Calculated properties

Formula	Symmetry	System	Method	Calculated minimum direct energy gap [eV]
Sr3HfZrO7	I4mm	on the lattice of Sr3HfTiO7	r2SCAN	4.120